crystal, system, theory, result
gaseous SnH2Br2⁺, "doublet, cation of: dibromodihydridotin", ωB97X-D3(BJ), energy of zero-point vibrations 0.426 eV; harmonic wavenumber of the lowest-frequency vibration 138 cm⁻¹; harmonic wavenumber of the highest-frequency mode 2114 cm⁻¹
gaseous MoCpH(CO)3, name: tricarbonyl(cyclopentadienyl)hydridomolybdenum, ωB97X-D3(BJ), energy of zero-point vibrations 3.229 eV
gaseous CdMe⁺, "singlet, cation of: methylcadmium", ωB97X-D3(BJ), energy of zero-point vibrations 0.972 eV; harmonic wavenumber of the lowest-frequency vibration 455 cm⁻¹; harmonic wavenumber of the highest-frequency mode 3240 cm⁻¹
gaseous IrCp(CO)(PH3)⁺, "doublet, cation of: carbonyl(cyclopentadienyl)(phosphine)iridium", ωB97X-D3(BJ), energy of zero-point vibrations 3.351 eV